Simulation summary

monoclinic ordered Sn₁.₅Ge₁.₅N₄ (No. 6), under biaxial strain of -0.75% in the (001) plane; PBEsol (remark: doubtful); harmonic mean of the directional hole effective masses: 1.952 m_0
AlGaAsP (Pmm2), -1.2% biaxial strain in the (010) plane; r²SCAN+rVV10; harmonic mean of the directional hole effective masses: 0.250 m_0; energy relative to the unstrained structure: 3.494 meV atom⁻¹; average in-plane stress (tensile positive): -2.204 GPa
monoclinic ordered Si₂.₅Ge₀.₅N₄ (No. 9), under biaxial strain of +1% in the (001) plane; GFN1-xTB (tight binding); harmonic mean of the directional hole effective masses: 2.437 m_0; energy relative to the unstrained structure: 2.338 meV atom⁻¹; average in-plane stress (tensile positive): 3.275 GPa
Hf3TiO8 (I-42m); GLLB-SC (remark: doubtful); harmonic mean of the directional hole effective masses: 1.827 m_0
CaMnSe2 (I41/amd); r2SCAN (remark: doubtful); harmonic mean of the directional hole effective masses: 0.571 m_0
rock-salt RbBr (Fm-3m), +1.5% biaxial strain in the (110) plane; PBEsol; harmonic mean of the directional hole effective masses: 1.417 m_0; energy relative to the unstrained structure: 0.517 meV atom⁻¹; average in-plane stress (tensile positive): 0.355 GPa
delafossite AgLuO₂; MS2 (remark: doubtful); harmonic mean of the directional hole effective masses: 0.677 m_0
rhombohedral BiLi₂SbO₆ (No. 146), lattice parameters set to Li₂BiAsO₆ values; PBEsol (remark: doubtful); harmonic mean of the directional hole effective masses: 4.164 m_0
trigonal ordered AlSe₀.₇₅S₀.₂₅ (No. 156); PBEsol+D3; harmonic mean of the directional hole effective masses: 0.435 m_0
rhombohedral Sr₂F₃Cl (No. 160); PBEsol (remark: doubtful); harmonic mean of the directional hole effective masses: 2.617 m_0
nitratine (NaNO₃), +1% [112̄0] uniaxial strain, lateral dimensions fixed; PBEsol (remark: doubtful); harmonic mean of the directional hole effective masses: 6.920 m_0
MoTe4Br (P-1), at 4 GPa; r²SCAN+D3(BJ); harmonic mean of the directional hole effective masses: 0.570 m_0
orthorhombic ordered AlP₀.₇₅As₀.₂₅ (No. 38); r²SCAN+rVV10; harmonic mean of the directional hole effective masses: 0.331 m_0
Mg2SnGeN4 (Pc), +2% uniaxial strain along [001]; PBE; harmonic mean of the directional hole effective masses: 0.517 m_0
rhombohedral Sr₁₀As₅ClBr₄ (No. 166); PBE; harmonic mean of the directional hole effective masses: 0.577 m_0
Ge2As2Te5 (P-3m1); LDA (remark: doubtful: the gap is so narrow that the bands may be inverted); harmonic mean of the directional hole effective masses: 0.044 m_0